Computed values

HSE06-D3(BJ)//r²SCAN+rVV10 run on α-cristobalite SiO2(101) with a single-silanol density of 4.9 nm⁻², reaction O-H* + SiI4 → O-SiI3* + HI (first ligand exchange), 1.63 nm² cell finished: vacuum-referenced LUMO level of the slab after the step and desorption of any gaseous product = -2.63 eV